Computed values

According to PBEsol, a (110)-oriented CsInBr3 surface in Fm-3m (8.0 Å thick film) has a VBM depth below vacuum of 5.70 eV.
According to r2SCAN, a (11-20)-oriented KAgF6 surface in R-3m (7.7 Å thick film) has a VBM depth below vacuum of 10.11 eV.
At the HISS level, the (010) surface of CdHg2Se3 in Cc (19.5 Å film) shows a VBM depth below vacuum of 6.09 eV.
At the rVV10 level, a free-standing 2D crystal of bismuth diselenide in C2/m (layer number N = 1) shows a VBM depth below vacuum of 5.49 eV.
At the HISS level, a (100)-oriented GaAl4As2Sb3 surface in I-4m2 (4.2 Å thick film) shows a VBM depth below vacuum of 5.65 eV.
At the LDA level, a (010)-oriented Y2ScAlO6 surface in P21/c (11.1 Å thick film) shows a VBM depth below vacuum of 6.40 eV.
At the PBEsol level, a (001)-oriented RbBS3 surface in P21/c (11.2 Å thick film) shows a VBM depth below vacuum of 4.87 eV.
According to r2SCAN, a (0001)-oriented tellurium surface in P3121 (6.0 Å thick film) has a VBM depth below vacuum of 5.85 eV. Measurements on Te (P3121) find an ionisation energy of 4.9 eV (photoemission threshold).
At the PBEsol level, a (010)-oriented Sn2GeSiO8 surface in Imm2 (9.7 Å thick film) shows a VBM depth below vacuum of 7.04 eV.
According to sX-LDA, a (010)-oriented CuSnBiTe3 surface in P21/m (4.2 Å thick film) (remark: doubtful: this k-mesh is coarse for a metal) has a VBM depth below vacuum of 5.24 eV.
At the r2SCAN level, a sheet of BiSbSeTe2 shows a VBM depth below vacuum of 5.27 eV.
At the HISS level, a (010)-oriented SrZn2F6 surface in C2/m (4.0 Å thick film) shows a VBM depth below vacuum of 10.13 eV.
According to HISS, a (11-20)-oriented SrCuO6I surface in P312 (5.1 Å thick film) has a VBM depth below vacuum of 7.49 eV.
At the r²SCAN+D3(BJ) level, the (100) surface of In3Al2PAs4 in Imm2 (8.3 Å film) shows a VBM depth below vacuum of 5.31 eV.
At the WC level, a (010)-oriented RbTlO surface in C2/m (11.0 Å thick film) shows a VBM depth below vacuum of 2.80 eV.
According to r²SCAN+D3(BJ)-ATM, a (100)-oriented LiCaBi surface in Pnma (7.7 Å thick film) has a VBM depth below vacuum of 3.64 eV.
According to HSE12, the (010) surface of KNa2P in Pmmn (12.8 Å film) has a VBM depth below vacuum of 2.97 eV.
According to HSE06, the (001) surface of Na3ScF6 in P21/c (8.1 Å film) has a VBM depth below vacuum of 9.12 eV.
According to r2SCAN, a (010)-oriented KNaPdS2 surface in Cmc21 (22.0 Å thick film) has a VBM depth below vacuum of 3.71 eV.
At the r2SCAN level, a (100)-oriented MgHgZnS3 surface in Imm2 (7.9 Å thick film) shows a VBM depth below vacuum of 6.00 eV.
At the r2SCAN level, the (100) surface of CaAlSiN3 in P21 (14.7 Å film) shows a VBM depth below vacuum of 3.75 eV.
At the r²SCAN+D3(BJ) level, a (001)-oriented BaTiS4 surface in C2/c (13.9 Å thick film) shows a VBM depth below vacuum of 5.41 eV.
At the PBEsol level, a (100)-oriented potassium manganese fluoride surface in P21/m (8.8 Å thick film) (remark: not the ground state) shows a VBM depth below vacuum of 3.80 eV.
According to r2SCAN, a (001)-oriented HfSnO4 surface in P2/c (10.5 Å thick film) has a VBM depth below vacuum of 7.03 eV.